Simulation summary

Within transition-state theory on optB88-vdW//r2SCAN+rVV10, bis(ethylcyclopentadienyl)ruthenium adsorbed on a full inhibitor layer of butylamine (bound by BuNH2 → C4H10N* + ½ H2; 2.5 per nm²) on clean Ru(0001) (1.57 nm² cell, gas at 10 Pa) (remark: not checked against measurements; with estimated vibrations) is found to have a log10 of the fractional coverage of physisorbed or chemisorbed intact molecules in equilibrium with the gas at 250 °C, not counting reactions of -5.2. (benzene)(1,3-cyclohexadiene)ruthenium adsorbed on a full inhibitor layer of (dimethylamino)trimethylsilane (bound by SiMe3(NMe2) + H* → SiC3H9* + C2H7N; 2.8 per nm²), less one molecule per cell, on amorphous SiO2 film surface with an areal OH density of 4.1/nm² (1.45 nm² cell, gas at 10 Pa) was studied in transition-state theory on ωB97M-V//r2SCAN+rVV10 (remark: not checked against measurements; one patch of a glass that a learned potential made; the slab has a lower form; with estimated vibrations), where its log10 of the fractional coverage of physisorbed or chemisorbed intact molecules in equilibrium with the gas at 250 °C, not counting reactions equals -7.0.